crystal, symmetry, case, method, remark, substitution energy [eV]
InGaZnO4, R3m, "Fe substituting for Ga, 1 in 7", HSE06 hybrid DFT, -, 0.64
Ba2IrAgN, P4/mmm, "C atom occupying a N lattice site, 1 in 6", DFT-LDA, doubtful: it includes the strain energy of another functional's geometry, 2.22
ordered CdS0.75Se0.25, C2/m, "Cl atom occupying a S lattice site (site 2 of 2), 1 in 12", HSE06 hybrid DFT, doubtful: it includes the strain energy of another functional's geometry, -0.54
ordered RuGe0.5Si0.5, Fm-3m, "Co atom occupying a Ru lattice site, 1 in 16", r2SCAN meta-GGA, -, 1.24
Sc2GeTe, P63/mmc, "Sb atom occupying a Ge lattice site, 1 in 8", r2SCAN meta-GGA, -, -0.43
ordered Mg0.625Zn0.375, C2/m, "Au atom occupying a Zn lattice site (next to 8 Mg and 4 Zn), 1 in 12", TM, doubtful: it includes the strain energy of another functional's geometry, -1.05
AlP, P42/mnm, "Se atom occupying a P lattice site, 1 in 32", DFT (PBEsol), doubtful, 0.51
Ga5Al2As7, Imm2, "Ge atom occupying a Ga lattice site (site 3 of 3), 1 in 10", BEEF-vdW, doubtful: it includes the strain energy of another functional's geometry, 1.23
ordered Cd0.25Hg0.75Se0.25Te0.75, Amm2, "Cu atom occupying a Hg lattice site (next to 1 Se and 3 Te), 1 in 12", vdW-DF2, doubtful: it includes the strain energy of another functional's geometry, 0.56
gamma2-Mn5Al8, R3m, "Mo substituting for Al (next to 8 Al and 3 Mn), 1 in 16", GAM, doubtful: it includes the strain energy of another functional's geometry, -0.03
Ta3Si5C8, Pm, "Al atom occupying a Si lattice site (site 4 of 5), 1 in 10", r2SCAN meta-GGA, -, -0.88
Ca2Ir3RhP4, C222, "Te atom occupying a P lattice site (site 1 of 3), 1 in 12", DFT-LDA, doubtful: it includes the strain energy of another functional's geometry, 2.71